First-principles data

AuY<sub>2</sub>Mg [P4/mmm] / DFT (PBEsol) / E<sub>form</sub> -0.48 eV/atom